Calculated properties

According to r2SCAN+rVV10, an unsupported 8-cation-layer (101) slab cleaved from ferroelectric o-ZrO$_2$ (Pca21) (polar axis [001], (1×2) surface cell of 74 Å² with 3 × (OH⁻ adsorbed on the P+ surface, H⁺ on the P− surface)) (remark: not checked against measurements; includes the effect of the field from its faces' net charge) has an excess stress per surface in the direction of the 5.06 Å cell edge (positive values tensile) of 1.27 N/m, an excess in-plane normal force per unit width per face perpendicular to the 5.06 Å cell edge (positive in tension) of 5.77 N/m and a magnitude of the excess shear force per unit length per face along the 5.06 Å cell edge of 0.48 N/m.